Calculated properties

formula, symmetry, system, method, remark, result
amorphous In-Ga-Zn oxide (In:Ga:Zn = 4:1:1), -, "In atom (neighbours O at 2.03, 2.19, 2.24, 2.31 and 2.39 Å; nearest metal Ga at 3.26 Å; 1.79 Å from the defect) at an O vacancy with one H 4.0 Å away (charge 0; as H on metal; the missing O was bonded to 3 In and 1 Ga; the metals nearest to the vacant site are In at 1.8 Å, In at 1.9 Å, In at 2.5 Å, In at 3.3 Å and In at 3.4 Å)", r²SCAN, a learned potential made the glass; it may ionize in a larger cell; this form is never the stable one in HSE06, l = 0 component of the spin population in the atom's PAW augmentation sphere 0.053 electrons; p-orbital spin population in the atom's PAW sphere 0.040 electrons; nd↑ − nd↓ in the atom's PAW sphere 0.007 electrons
pristine (001) facet of C54-type TiSi₂, -, "surface Ti atom (bonded to 7 Si, and to Cl of the adsorbate; 0.1 Å above the adsorbate-free surface's top heavy atom) beside reacted AlMeCl2 (inserted into a surface bond), coverage = 0.64/nm2", PBEsol ΔSCF on r2SCAN+rVV10 geometries, "its lab check passed, but had no case like this; the thin slab distorts; the surface is metastable, as it has a lower form; other products may be lower", ΔEB(Ti 2p3/2) relative to the substrate line 0.62 eV
gas-phase reaction Al(CH₃O)(CH₃)Cl + CH₃OH → Al(CH₃O)₂Cl + CH₄, -, -, ωB97M-V//ωB97X-D3(BJ), -, Eckart κ(T) for the highest transition state at T = 100 °C 1; Eckart κ(T) for the highest transition state at T = 200 °C 1; Eckart κ(T) for the highest transition state at T = 300 °C 1; Eckart κ(T) for the highest transition state at T = 400 °C 1
NiSi₂, Fm-3m, "Fe solute, rich limits from the elemental reference phases or the onset of spontaneous vacancy formation, neglecting secondary compound phases", RPBE on r2SCAN geometries, not checked against measurements, "equilibrium activation energy for diffusion by the interstitial mechanism, relative to its most stable site (Ni-rich limit) 3.93 eV; equilibrium activation energy for diffusion by the interstitial mechanism, relative to its most stable site (Si-rich limit) 4.87 eV"
pristine InP(110), -, "C atom (in CH3O; bonded to 3 H and O) of the adsorbed product of the step MeOH → OMe* + H* (MeOH dissociates at a bond to H), coverage = 0.68/nm2", HSE06 ΔSCF on r2SCAN+rVV10 geometries, not checked against measurements; the product may have lower forms, C 1s CLS (reference: C bonded to 3 H and O in gas-phase MeOH) -2.58 eV
tetragonal (P42/nmc) Hf₀.₅Zr₀.₅O₂:Na with Na at a cation-site fraction of 6.25% and compensating V_O at an O-site fraction of 4.69%, -, "fully relaxed, single Hf₁₅Zr₁₅Na₂O₆₁ SQS", r2SCAN+rVV10, "the tetragonal cell is distorted, and is tetragonal only on average", mean Bader charge on Na atoms 0.88 e; mean Bader charge on Hf atoms 2.73 e; mean Bader charge on Zr atoms 2.69 e; mean Bader charge on O atoms -1.36 e
hexagonal La₂O₃, -, "Hᵢ–Sr_{La} complex, charge 0, C1 symmetry, local vibrational mode: the highest of 3, mainly a stretch of O-H", PBEsol at r2SCAN's lattice, "rough, as the stretch pulls hard on its neighbours", harmonic vibrational wavenumber 3260 cm⁻¹
Ti₂AlN, P6₃/mmc, "MAX phase, tensile loading along [10-10] under uniaxial-stress conditions", PBEsol, -, true tensile stress σ at ε = 1% 2.88 GPa; true tensile stress σ at ε = 2.5% 6.85 GPa; true tensile stress σ at ε = 5% 12.4 GPa; true tensile stress σ at ε = 7.5% 16.7 GPa; true tensile stress σ at ε = 10% 20.1 GPa; true tensile stress σ at ε = 12.5% 22.7 GPa
gas-phase dissociative ionization e⁻ + Zr(NMe2)3(OSiH3) → Zr(NMe2)2(OSiH3)⁺ + NMe2 + 2 e⁻, -, -, r2SCAN-D4//ωB97X-D3(BJ), not checked against measurements, thermodynamic energy threshold E_thr at 0 K 9.14 eV
"elementary step NH₃(ads) + O(ads) → NH₂(ads) + OH(ads) on η2-CuAl(001) (Al/Cu termination, axes b < c < a)", -, -, harmonic transition-state theory on r2SCAN+rVV10//rev-vdW-DF2, the same calculation in rev-vdW-DF2 missed its lab check on barriers; a lower minimum lies just before the saddle, "log10 k_fwd (s⁻¹ per site, unit coverages) at 200 °C 13.0; log10 k_fwd (s⁻¹ per site, unit coverages) at 300 °C 13.1; log10 k_fwd (s⁻¹ per site, unit coverages) at 400 °C 13.1"
hafnon (HfSiO₄), -, "La_{Hf}–B_{Si} complex, q = 0", r²SCAN, such values missed their lab check, "initial-state O 1s core-level binding energy shift relative to the pristine crystal for an atom 1.1 Å from the defect center 2.86 eV; initial-state O 1s core-level binding-energy shift relative to the perfect crystal, averaged over 2 atoms 2.4 Å from the defect center -0.28 eV; O 1s binding energy shift from the defect-free crystal in the initial-state approximation, for one atom 2.5 Å from the defect centre (lower value of 2 site types at this distance) -0.06 eV; initial-state O 1s core-level binding energy shift relative to the pristine crystal for an atom 2.5 Å from the defect center (higher value of 2 inequivalent site types at that distance) 2.86 eV; initial-state O 1s core-level binding energy shift relative to the pristine crystal for an atom 2.6 Å from the defect center -0.03 eV; initial-state Si 2p core-level binding energy shift relative to the pristine crystal for an atom 2.7 Å from the defect center -0.23 eV"
α-cristobalite SiO₂(101) surface with 4.9 single silanol groups per nm², -, "O atom (in CH3O3Zn; bonded to O and Zn; accepting an H bond from O) of the adsorbed product of the step O-ZnMe* + O3 → O-Zn(OOOMe)* (earlier: ZnMe2 binds at O-H and loses Me as CH4), coverage = 0.61/nm2", r2SCAN ΔSCF on r2SCAN+rVV10 geometries, "its lab check passed, but had no case like this; the product may have lower forms; less sure, as electrons probably drifted into a level that the hole pulls down", "O 1s binding energy (referenced to the vacuum level of the adsorbate-free surface, calibrated to one measured line) 537.98 eV; ΔEB(O 1s) relative to the substrate line 0.01 eV; O 1s core-level shift from the substrate line (final-state part only) -0.53 eV"
Nb2N, P-31m, "O trapped at a vacancy of Nb, O next to 5 Nb and 2 N, including the vacancy's formation, O taken from O2 gas, removed Nb referred to the pure element", RPBE on rescaled r2SCAN geometries, not checked against measurements, energy of solution ΔE_sol (ZPE not included) -0.44 eV; heat of solution with the ZPE correction calculated in r2SCAN -0.40 eV
WSi2, I4/mmm, "F migration by the interstitial mechanism, in the fastest direction, within the (001) plane, under 1 bar each of HF and H2, as if the solution stayed dilute and no compound formed", r2SCAN+rVV10 + harmonic transition-state theory on rescaled r2SCAN geometries and vibrations, not checked against measurements, log₁₀[Φ/(atoms m⁻¹ s⁻¹)] at 100 °C -63.2; log₁₀[Φ/(atoms m⁻¹ s⁻¹)] at 400 °C -27.1; log₁₀[Φ/(atoms m⁻¹ s⁻¹)] at 800 °C -10.3
"acetylacetone (enol) adsorbed on AlN(10-10), with one NH2 on each top Al and one H on each top N", -, molecularly adsorbed at 1.08 per nm², r2SCAN+rVV10, "at best metastable, as a reacted form is lower in r2SCAN+rVV10", "deformation energy of the surface 0.01 eV; adsorbate contribution to the deformation energy 0.01 eV; E_int between the deformed adsorbate and surface -0.55 eV; ΔEc,nl on adsorption (nonlocal dispersion term) -0.34 eV"
wurtzite GaN, P63mc, "B on Ga's site next to Zn on Ga's site, charge 0, spin 1/2, about C1 symmetry, nucleus: Ga with 4 N at 1.92 to 1.94 Å, 1.93 Å from the atom with the most spin", HSE06, -, ⁶⁹Ga quadrupole coupling constant 10.9 MHz; asymmetry parameter η 0.59; Voronoi spin population of the atom -0.004 electrons; local s-channel spin population (PAW-sphere projection) -0.006 electrons; p-orbital spin population in the atom's PAW sphere -0.011 electrons; atomic d spin population ρd (PAW sphere) 0.010 electrons